{"compound": "CaSi6N8", "space_group": "Imm2", "system": "(130) surface", "method": "r2SCAN meta-GGA", "remark": "perhaps lowered by a distortion", "specific surface energy [J/m2]": 2.15}
{"compound": "Pb2Mg3Li", "space_group": "#72", "system": "(010) face", "method": "r2SCAN meta-GGA", "specific surface energy [J/m2]": 0.46}
{"compound": "Cd3K2Cs2O5", "space_group": "#2", "method": "HSE06 hybrid DFT", "theoretical minimum direct energy gap [eV]": 2.56, "crystallographic density D_x [g/cc]": 5.11, "ΔE vs. competing phases [meV atom⁻¹]": -13}
{"compound": "AgIn3P2Te2", "space_group": "P-4m2", "method": "r2SCAN+rVV10", "κ_ph,a (300 K, r2SCAN BTE) [W/mK]": 2.46, "b-axis κ_l at room temperature obtained by solving the BTE with the r²SCAN functional [W/mK]": 2.46, "lattice contribution to the c-axis thermal conductivity at room temperature from Boltzmann transport theory at the r2SCAN level [W/mK]": 0.99, "phonon mean free path at which the normalized cumulative κ_L reaches 0.5 (BTE with r2SCAN, T = 300 K) [nm]": 14.7, "isotope-pure κ_ph at room temperature, averaged over directions (BTE, r2SCAN) [W/mK]": 1.98, "four-phonon scattering fraction for heat-carrying modes at room temperature from the Boltzmann transport equation with r2SCAN [%]": 31.4}
{"compound": "Zr2PtSi2", "space_group": "Immm", "system": "(112) surface", "method": "r2SCAN meta-GGA", "work function φ [eV]": 4.27}
{"compound": "Pb2Fe13", "space_group": "#2", "system": "(010) face", "method": "r2SCAN meta-GGA", "specific surface energy [J/m2]": 1.25}
{"compound": "TbS2H", "space_group": "#11", "method": "HSE06 hybrid DFT", "remark": "4f levels left out", "theoretical band gap E_g [eV]": 2.97}
{"compound": "ordered Hg0.8Zn0.2Se", "space_group": "#160", "method": "HSE06+D3", "remark": "without spin-orbit coupling", "theoretical band gap E_g [eV]": 0.16}